With MACE-MPA-0 (machine-learned potential), we obtain for CdZn₃O₄ [P4̄m2, #115] a lowest optical phonon at the zone centre (negative if imaginary) of 66.23 cm⁻¹.
With optPBE-vdW, we obtain for La₂PdCuGe₂ [P6̄m2, #187] (pressure: 1.5 GPa) a density of states within about 0.2 eV of the Fermi level of 0.673 states/eV per atom.
Calculations on MgCd₃S₃Se [P3m1, #156] (biaxially strained by -2.4% in the (0001) plane) with HSE06 hybrid DFT yield a calculated smallest direct gap of 1.917 eV.
Calculations on Ni2GaSi [P63/mmc] with DFT-LDA (remark: doubtful: it includes the strain energy of another functional's geometry) yield a formation energy of -0.4 eV/atom.
Calculations on Rh₂Ni₄AlGe₅ [I4/mmm, #139] with r2SCAN meta-GGA yield a density of states within about 0.4 eV of the Fermi level of 0.522 states/eV per atom.
With HSE06 hybrid DFT, we obtain for TiTaC₂ [P4mm, #99] a density of states within about 0.4 eV of the Fermi level of 0.227 states/eV per atom.
With PBEsol+SOC, we obtain for MoCuAl2 [P4/mmm] a density of states within about 0.2 eV of the Fermi level of 0.618 states/eV per atom, a largest spin moment on one atom of 0.232 μB and a largest orbital moment on one atom, in size of 0.008 μB.
With SevenNet-0+D3(BJ) (machine-learned potential), we obtain for KGaGe [P6₃/mmc, #194] a lowest optical phonon at the zone centre (negative if imaginary) of 30.41 cm⁻¹.
With DFT (PBEsol), we obtain for Au₃TaS₃Te [R3m, #160] a bulk modulus of 38 GPa.
Calculations on Ba3Ca2Bi2O2 [P-4m2] with MACE-MPA-0 (machine-learned potential) (remark: without LO-TO splitting) yield a highest zone-center phonon frequency of 333 cm-1.
With r2SCAN meta-GGA, we obtain for In₃Al₂NSb₄ [Imm2, #44] a calculated band gap of 0.0 eV.
Calculations on RbLiSnCl6 [P312] with HSE06+BSE yield a binding energy of the lowest direct exciton of 2.002 eV and an energy of the lowest bright exciton of 3.087 eV.
Calculations on In₂S₂BrI [Cm, #8] with RS-DDH yield a calculated smallest direct gap of 3.188 eV.
With r2SCAN meta-GGA, we obtain for Na₃Tl₂InO₆ [C2/m, #12] a density of 7.284 g/cm³, a mean distance to the nearest neighbour of 2.278 Å, a lattice constant a of 5.762 Å, a lattice constant b of 9.973 Å, a lattice constant c of 5.793 Å and a β of the conventional cell of 109.4 °.
With DFT (PBEsol), we obtain for TiAuIn₂ [P4/mmm, #123] (-3.6% uniaxial strain parallel to [001]) (remark: without LO-TO splitting) a highest zone-center phonon frequency of 232 cm-1.
Calculations on MgAs₄O₈ [P1̄, #2] with DFT (PBEsol) yield a lowest optical phonon at the zone centre (negative if imaginary) of -139.1 cm⁻¹, a mean electronic relative permittivity of 4.329 and a long-wavelength refractive index (mean over directions) of 2.081.